Simulation summary

At the LAK on r2SCAN geometries level, a Ga atom (bonded to 5 O; 3.63 Å from the defect) at an O vacancy (charge 0; the missing O was bonded to 1 In and 2 Zn; nearest metals Zn at 1.6 Å, In at 1.6 Å, Zn at 1.9 Å, Ga at 3.4 Å and Ga at 3.6 Å) in amorphous oxide with a metal composition of In:Ga:Zn = 1:2:1 (remark: such values missed their lab check; a learned potential made the glass) shows a ⁷¹Ga quadrupole coupling constant (C_Q) of 14.5 MHz.

At the PBEsol level, randomly distributed substitutional Nb on Al sites in NiAl (nickel monoaluminide) [Pm$\bar{3}$m] (6.1 per 100 lattice sites, or 12% of the Al sites, begun with parallel moments) shows a minimum interatomic distance r$_{min}$ for Nb-Nb pairs of 2.63 Å, a minimum interatomic distance r$_{min}$ for Nb-Al pairs of 2.80 Å, a minimum interatomic distance r$_{min}$ for Nb-Ni pairs of 2.46 Å, a minimum interatomic distance r$_{min}$ for Al-Al pairs of 2.79 Å, a minimum interatomic distance r$_{min}$ for Al-Ni pairs of 2.35 Å and a minimum interatomic distance r$_{min}$ for Ni-Ni pairs of 2.62 Å.